{"compound": "Ba2AuBi", "space_group": "Fm-3m", "system": "(321) surface", "method": "r²SCAN+rVV10", "surface energy σ [J/m2]": 0.6}
{"compound": "Ti2Mn4AlSi", "space_group": "P4/mmm", "system": "(110) surface", "method": "r2SCAN", "surface energy σ [J/m2]": 1.8}
{"compound": "Fe3Al4Ge", "space_group": "P4/nmm", "system": "(001) surface", "method": "r2SCAN", "surface energy σ [J/m2]": 1.4}
{"compound": "Sr3Ca5Mn8O24", "space_group": "Pm", "system": "(141) surface", "method": "r2SCAN", "surface energy σ [J/m2]": 1.3}
{"compound": "CO", "space_group": "Pnma", "system": "(120) surface", "method": "r²SCAN+rVV10", "surface energy σ [J/m2]": 0.1}
{"compound": "Li2Hf2IrPtAlSn", "space_group": "I212121", "system": "(012) surface", "method": "r2SCAN", "surface energy σ [J/m2]": 1.8}
{"compound": "CuMn3F8", "space_group": "C2/m", "system": "(001) surface", "method": "r²SCAN+U", "surface energy σ [J/m2]": 0.4}
{"compound": "Sr2Ca2NiMnNb2O12", "space_group": "Cc", "system": "(110) surface", "method": "r2SCAN", "remark": "may be polar", "surface energy σ [J/m2]": 1.2}
{"compound": "Fe9Si", "space_group": "R-3m", "system": "(10-11) surface", "method": "r2SCAN", "surface energy σ [J/m2]": 2.6}
{"compound": "MnPdPt", "space_group": "Pnma", "system": "(013) surface", "method": "r2SCAN", "surface energy σ [J/m2]": 1.7}
{"compound": "K4CdO3", "space_group": "Imm2", "system": "(010) surface", "method": "r²SCAN+rVV10", "surface energy σ [J/m2]": 0.3}
{"compound": "InSn2Sb", "space_group": "R3m", "system": "(10-14) surface", "method": "r²SCAN+rVV10", "surface energy σ [J/m2]": 0.7}
{"compound": "FrHgSb", "space_group": "P63/mmc", "system": "(10-11) surface", "method": "r²SCAN+rVV10", "surface energy σ [J/m2]": 0.5}
{"compound": "Pd2CuHg", "space_group": "P4/mmm", "system": "(110) surface", "method": "r2SCAN", "surface energy σ [J/m2]": 1.2}
{"compound": "Nb4SiC2", "space_group": "Cmcm", "system": "(001) surface", "method": "r2SCAN", "surface energy σ [J/m2]": 2.5}
{"compound": "Cs2BaTe2O8", "space_group": "Cm", "system": "(11-2) surface", "method": "r2SCAN", "surface energy σ [J/m2]": 0.3}
{"compound": "Gd3InO6", "space_group": "R-3", "system": "(11-23) surface", "method": "r2SCAN", "surface energy σ [J/m2]": 1.2}
{"compound": "MoBO3", "space_group": "R-3c", "system": "(01-12) surface", "method": "r²SCAN+U", "surface energy σ [J/m2]": 1.6}
{"compound": "Sc4Sn7Sb4S24", "space_group": "C2/m", "system": "(001) surface", "method": "r²SCAN+rVV10", "surface energy σ [J/m2]": 0.1}
{"compound": "NaHgAs", "space_group": "Pnma", "system": "(010) surface", "method": "r2SCAN", "surface energy σ [J/m2]": 0.3}
{"compound": "Cr6PdGa4", "space_group": "Cmc21", "system": "(021) surface", "method": "r2SCAN", "surface energy σ [J/m2]": 1.6}
{"compound": "Ca2MnAl3", "space_group": "C2", "system": "(111) surface", "method": "r2SCAN", "surface energy σ [J/m2]": 1.0}
{"compound": "NbGe2", "space_group": "P6222", "system": "(10-11) surface", "method": "r2SCAN", "surface energy σ [J/m2]": 1.5}
{"compound": "La2CoN2", "space_group": "I4/mmm", "system": "(211) surface", "method": "r2SCAN", "surface energy σ [J/m2]": 1.1}